Calculated properties

At the HSE06 level, trigonal Tl₂CrF₆ (space group P3̄m1) shows a magnitude of the largest Cr magnetic moment within atomic spheres of 1.66 μB.
According to r2SCAN+rVV10, monoclinic Ag₅MnTe₆ (space group C2/m) has a density of states at the Fermi level of 0.49 per eV per atom.
According to r2SCAN, monoclinic Lu₂GeO₅ (space group C2/c) has a m_e* at 14° from the (100) plane normal of 0.40 m_e, an electron m* (∥ b) of 0.43 m_e and an effective electron mass at 14° to the c direction of 0.46 m_e.
At the r2SCAN level, orthorhombic CaCu₂ZnAl (space group Imm2) shows a mean Bader effective charge Q_B of Ca of 1.39 e, a mean Bader effective charge Q_B of Cu of -0.82 e, a mean Bader effective charge Q_B of Zn of -0.82 e and a mean Bader effective charge Q_B of Al of 1.05 e.
At the r2SCAN level, orthorhombic TmPtSi (space group Pnma) shows a Tm 5d projected DOS at the Fermi level (states/eV per Tm atom) of 0.45, a Pt 5d projected DOS at the Fermi level (states/eV per Pt atom) of 0.21 and a Si 3p projected DOS at the Fermi level (states/eV per Si atom) of 0.34.
According to r2SCAN, the 237Np Mössbauer spectrum of NaNp2F8 (space group P-1) has a Np Mössbauer shift δ (w.r.t. NpAl₂) of 16 mm/s.
At the r2SCAN level, Y2Zr3Ni2 (space group C2/m) shows an average Bader volume per Y atom of 18.4 Å³, an average Bader volume per Zr atom of 22.4 Å³ and an average Bader volume per Ni atom of 24.3 Å³.
According to r2SCAN, Ca2NiGa2 (space group C2/m) has an ε″ (interband, 0.5 eV) of 70, an ε″ (interband, 0.75 eV) of 41, an ε″ (interband, 1 eV) of 28, an ε″ (interband, 1.25 eV) of 21, an ε″ (interband, 1.5 eV) of 18 and an ε″ (interband, 2 eV) of 16.
At the HSE06 level, monoclinic LiCuCl₄ (space group P2₁/c) shows a theoretical band gap of 1.56 eV.
According to r2SCAN, monoclinic Tl₂Ba₂AgO₆ (space group C2/m) has a bare conduction-electron plasma energy E_p of 2.49 eV, a smallest principal Drude plasma energy ħω_p of 0.22 eV, a lowest-energy plasmon of 1.44 eV, an onset of interband transitions of 0.57 eV, an energy width of the transparent range above the plasmon of 1.04 eV and an absorptance averaged over the solar spectrum in the opaque limit of 73 %.
At the r2SCAN level, monoclinic W₇Mo₅ (space group C2/m) shows an ε″ (interband, 3 eV) of 25 and an ε″ (interband, 5 eV) of 25.
At the r2SCAN+U level, monoclinic CoFeCm₂O₆ (space group P2₁/c) shows an occupation number n_5f per Cm atom of 7.1, a mean energy of filled Cm 5f states referenced to the top of the valence band of -1.08 eV, an occupation n_2p per O atom of 5.0 and an occupied O 2p band center relative to the valence band maximum of -3.08 eV.